Computed values

Compound, Space group, System, Theory, Remark, Formation energy [eV]
ordered Ga0.4Al0.6As0.6Sb0.4, Imm2, "neutral V_Al defect (next to 4 Sb), 30-atom host supercell, chemical potentials taken from the elemental phases", HSE06, doubtful: it includes the strain energy of another functional's geometry, 2.83
Y2Fe3Al, P63/mmc, "neutral H_i defect, 36-atom host supercell, chemical potentials taken from the elemental phases", PBEsol, -, -0.83
YIrBi, P31m, "neutral V_Ir defect (next to 3 Bi and 6 Y), 27-atom host supercell, chemical potentials taken from the elemental phases", HSE06, doubtful: it includes the strain energy of another functional's geometry, 0.53
HfZrCN, P3m1, "neutral V_C defect (site 2 of 3), 36-atom host supercell, chemical potentials taken from the elemental phases", HSE06, doubtful: it includes the strain energy of another functional's geometry, 1.97
Zn12In, C2/m, "neutral V_Zn defect (site 3 of 3), supercell of 26 atoms, under indium-rich conditions", r2SCAN+SOC, doubtful: it includes the strain energy of another functional's geometry, 0.13
ordered Zr0.8Ti0.2In, P4/mmm, "neutral V_Ti defect, 40-atom host supercell, chemical potentials taken from the elemental phases", PET-OMat-S (machine-learned potential), -, 0.83
IrCuAl2, Fm-3m, "neutral Ir_Cu defect, 32-atom host supercell, chemical potentials taken from the elemental phases", r2SCAN+rVV10+SOC, -, -1.59
Ba2ScP2, C2/c, "neutral V_P defect, 30-atom host supercell, chemical potentials taken from the elemental phases", HSE06, doubtful: it includes the strain energy of another functional's geometry, 4.24
B4P2AsSb, P-4m2, "neutral B_P defect, 32-atom host supercell, chemical potentials taken from the elemental phases", LDA, doubtful: it includes the strain energy of another functional's geometry, 3.12
SnZrNb2S8, P2/m, "neutral Nb_i defect, 24-atom host supercell, chemical potentials taken from the elemental phases", PET-OMAD-S (machine-learned potential), doubtful: it includes the strain energy of another functional's geometry, -1.81
PdCu2Se4, Imma, "neutral Cu-on-Se antisite (next to 2 Cu and 2 Pd), 28-atom cell, from the pure elements", rev-vdW-DF2, doubtful: it includes the strain energy of another functional's geometry, 1.45
TiMoSiC3, P3m1, "neutral V_Ti defect (site 2 of 2), 48-atom host supercell, chemical potentials taken from the elemental phases", HSE06, doubtful: it includes the strain energy of another functional's geometry, 5.90
ordered Mg0.2Zn0.8Se, I-4, "neutral Se_i defect, 30-atom host supercell, chemical potentials taken from the elemental phases", LDA, doubtful: it includes the strain energy of another functional's geometry, 1.51
Cs2RbK2CuSb2, R-3m, "neutral Cu vacancy, 32-atom cell, from the pure elements", PBEsol, -, 0.60
MgRuCo2C, P4/mmm, "neutral Mg vacancy, 30-atom cell, from the pure elements", BEEF-vdW, doubtful: it includes the strain energy of another functional's geometry, 2.77
MgMnSi, P4/nmm, "neutral Mn vacancy, 24-atom cell, from the pure elements", PBEsol, -, 1.77
Ni2GaGeO6, R3, "neutral V_Ga defect, 40-atom host supercell, chemical potentials taken from the elemental phases", OFR2, doubtful: it includes the strain energy of another functional's geometry, 4.82
BaAu2GaAl, I-4m2, "neutral Al_Ba defect, 25-atom host supercell, chemical potentials taken from the elemental phases", r2SCAN+SOC, doubtful: it includes the strain energy of another functional's geometry, 2.87
Zr3Ti3NiSb2, P31m, "neutral V_Ti defect, 27-atom host supercell, chemical potentials taken from the elemental phases", r2SCAN, -, 2.55
Au5AgSb, P4/mmm, "neutral V_Au defect (10-fold site), 28-atom host supercell, chemical potentials taken from the elemental phases", r2SCAN+rVV10, -, 0.46
Mg8In, I4/mmm, "neutral N_i defect, supercell of 27 atoms, under magnesium-rich conditions", HSE06, doubtful: it includes the strain energy of another functional's geometry, -1.04
zinc-blende indium phosphide, F-43m, "neutral O_i defect, supercell of 32 atoms, under indium-rich conditions", SevenNet-l3i5 (machine-learned potential), -, -0.95
Sn3Sb2As, I4/mmm, "neutral V_Sn defect (next to 1 As and 5 Sb), 30-atom host supercell, chemical potentials taken from the elemental phases", PBEsol, -, 1.17
ordered K0.5Na0.5SnCl3, R3, "neutral Sn_i defect, 30-atom host supercell, chemical potentials taken from the elemental phases", LDA, doubtful: it includes the strain energy of another functional's geometry, 1.21
Sc4WRu5, P4/mmm, "neutral W_Ru defect (site 1 of 3), 40-atom host supercell, chemical potentials taken from the elemental phases", PBEsol, -, 2.73
PtAl8, I4/mmm, "neutral He_i defect, supercell of 27 atoms, under aluminum-rich conditions", PBEsol, -, 3.53
HfV8W3, P3m1, "neutral Vac_W defect (next to 3 Hf, 12 V and 1 W), 36-atom host supercell, chemical potentials taken from the elemental phases", optB88-vdW, doubtful: it includes the strain energy of another functional's geometry, 5.33
half-Heusler VCoGe, -, "neutral Ge_V defect, 24-atom host supercell, chemical potentials taken from the elemental phases", r2SCAN, -, 1.84
Ga6PAs5, P31m, "neutral V_As defect (site 1 of 2), 36-atom host supercell, chemical potentials taken from the elemental phases", PET-OMat-S (machine-learned potential), -, 2.90
Ga6Al2N5As3, P1, "neutral V_N defect (site 1 of 5), 32-atom host supercell, chemical potentials taken from the elemental phases", LDA, doubtful: it includes the strain energy of another functional's geometry, 2.31
Ni3ZnSi2, P6/mmm, "neutral Si vacancy, 36-atom cell, from the pure elements", PBEsol, -, 2.97
HfTiZn2, P4/mmm, "neutral Ti-on-Hf antisite, 32-atom cell, from the pure elements", SCAN+rVV10, doubtful: it includes the strain energy of another functional's geometry, 0.09